DFT results

freestanding (111)-oriented HfO₂ thin film 5 cation layers thick, cut from the ferroelectric orthorhombic Pca2_1 phase, bulk P along [001], H₂O surface density of 6 per 45 Å² on each of the two faces / r²SCAN+rVV10 (remark: not checked against measurements) / cation interlayer relaxation Δd_1,2 vs. bulk (counted from the P+ surface): 0.9 % / cation interlayer relaxation Δd_2,3 vs. bulk (counted from the P+ surface): 0.8 % / cation interlayer relaxation Δd_3,4 vs. bulk (counted from the P+ surface): 0.7 % / cation interlayer relaxation Δd_4,5 vs. bulk (counted from the P+ surface): 0.4 %
unsupported (1̄01) nanosheet comprising 8 cationic layers of m-Hf₀.₅Zr₀.₅O₂ (P21/c), interleaved Hf and Zr planes, top and bottom surfaces each with 3 H₂O adsorbed per 35 Å² cell / r²SCAN+rVV10 (remark: not checked against measurements) / percentage change from bulk in the separation of cation layers 1 and 2 (labelled from the surface inwards, mean of upper and lower faces): 3.5 % / percentage change from bulk in the separation of cation layers 2 and 3 (labelled from the surface inwards, mean of upper and lower faces): 0.9 % / percentage change from bulk in the separation of cation layers 3 and 4 (labelled from the surface inwards, mean of upper and lower faces): 0.2 % / percentage change from bulk in the separation of cation layers 4 and 5 (labelled from the surface inwards, mean of upper and lower faces): 0.8 %
freestanding (101)-oriented ZrO₂ thin film 8 cation layers thick, cut from the ferroelectric orthorhombic Pca2_1 phase, polar direction c, 37 Å² surface cell with 1 H⁺ attached to the negative face and 1 OH⁻ to the positive face / r²SCAN+rVV10 (remark: not checked against measurements) / cation interlayer relaxation Δd_1,2 vs. bulk (counted from the P+ surface): -9.3 % / cation interlayer relaxation Δd_2,3 vs. bulk (counted from the P+ surface): 1.0 % / cation interlayer relaxation Δd_3,4 vs. bulk (counted from the P+ surface): 0.1 % / cation interlayer relaxation Δd_4,5 vs. bulk (counted from the P+ surface): 0.4 % / cation interlayer relaxation Δd_5,6 vs. bulk (counted from the P+ surface): -1.8 % / cation interlayer relaxation Δd_6,7 vs. bulk (counted from the P+ surface): 5.1 %